{"compound": "LaY2Sn", "space_group": "P4mm", "method": "PBEsol", "bulk modulus [GPa]": 51}
{"compound": "monoclinic PtSi (platinum silicide)", "space_group": "C2/m, No. 12", "method": "r2SCAN", "bulk modulus [GPa]": 172}
{"compound": "hexagonal CoN2Si", "space_group": "P6_3/mmc, No. 194", "method": "HSE06", "bulk modulus [GPa]": 212}
{"compound": "orthorhombic Ge4LuTi", "space_group": "Amm2, No. 38", "method": "PET-OMAD-S (machine-learned potential)", "bulk modulus [GPa]": 93}
{"compound": "CsMgAs", "space_group": "P4/nmm", "method": "BEEF-vdW", "bulk modulus [GPa]": 17}
{"compound": "Ga3Al3P2Sb4", "space_group": "P3m1", "method": "PET-MAD-S 1.6 (machine-learned potential)", "bulk modulus [GPa]": 56}
{"compound": "rhombohedral AuBi2K4Rb", "space_group": "R-3m, No. 166", "method": "PBEsol", "bulk modulus [GPa]": 15}
{"compound": "monoclinic ordered PtBr0.5Cl2.5I", "space_group": "Cm, No. 8", "method": "rVV10", "bulk modulus [GPa]": 31}